Simulation summary

formula & symmetry & system & theory & result \\
\hline
hexagonal perovskite Ba5O15Ta4 & - & +2% (0001) biaxial strain & PET-OMAD-S+D3(BJ) (machine-learned potential) & elastic strain energy 9.020 meV/atom; half-trace of the in-plane stress tensor (compression negative) 5.071 GPa \\
wurtzite TeZn & P63mc & +2.4% (0001) biaxial strain & LDA & elastic strain energy 10.77 meV/atom; half-trace of the in-plane stress tensor (compression negative) 2.616 GPa \\
CdHgSTe & R3m & -1.2% (10-10) biaxial strain & HSE06 & elastic strain energy 1.966 meV/atom; half-trace of the in-plane stress tensor (compression negative) -0.871 GPa \\
rhombohedral MoS2 & - & uniaxially strained by +3% along [0001] & rev-vdW-DF2 & elastic strain energy 1.497 meV/atom; uniaxial stress (tension positive) 1.075 GPa \\
Ga2GeO4 & Ama2 & +2% (010) biaxial strain & PBEsol & elastic strain energy 4.828 meV/atom; half-trace of the in-plane stress tensor (compression negative) 2.635 GPa \\
beryllium zinc telluride (BeZnTe2) & R3m & -1.2% (0001) biaxial strain & mBEEF & elastic strain energy 2.508 meV/atom; half-trace of the in-plane stress tensor (compression negative) -1.558 GPa \\
Ba4BrHN2 & R-3m & under biaxial strain of +1.5% in the (0001) plane, other dimensions fixed & r2SCAN & elastic strain energy 3.419 meV/atom; half-trace of the in-plane stress tensor (compression negative) 1.334 GPa \\
Mg6SSe2Te3 & Pm & under biaxial strain of +2.4% in the (100) plane, other dimensions fixed & LDA & elastic strain energy 9.904 meV/atom; half-trace of the in-plane stress tensor (compression negative) 2.212 GPa \\